According to MN15-L, Te substituting for Se (site 1 of 4) in 4H-NbSe2 in P-6m2 (4.17% Te) has a density of electronic states g(E) within roughly 0.4 eV on either side of the Fermi level of 0.731 states/eV per atom. According to PET-OMAD-S (machine-learned potential), Ir$_6$Rh$_6$TiAl$_3$ in Fmm2, No. 42 has a formation energy of -0.49 eV atom⁻¹. According to DFT (r2SCAN), Ag incorporated on the Cu sublattice in copper niobate in P-1, No. 2 (1 in 4) (remark: not the ground state) has a M$_{tot}$ per cell of 2 Bohr magnetons and a maximum site-projected spin moment of 0.684 Bohr magnetons. According to r2SCAN+SOC, a neutral vacancy on the Ti sublattice in Ba$_3$Ti$_2$S$_7$ in I4/mmm, No. 139 (24-atom cell, from the pure elements) (remark: doubtful: it includes the strain energy of another functional's geometry) has a formation energy E$_f$ of 8.17 eV.